Simulation summary

crystal, symmetry, system, method, remark, formation energy [eV/atom]
Al2YLaO6, No. 123, 1:1 superlattice, DFT-r2SCAN, -, -3.6
AlNiPdHf, No. 216, -, r2SCAN+rVV10, doubtful: it includes the strain energy of another functional's geometry, -0.7
BaSrZn4Bi4, P4/mmm, 1 + 1 superlattice, DFT-r2SCAN, -, -0.4
BiInAu3Sb, No. 67, 2:2 superlattice, DFT-HSE06, doubtful: it includes the strain energy of another functional's geometry, 0.0